ZnIrZr2 (space group Fm-3m, no. 225) by r²SCAN → net magnetization 0.0 μ_B/atom
Co8Mn (space group I4/mmm, no. 139) by r²SCAN → net magnetization 2.0 μ_B/atom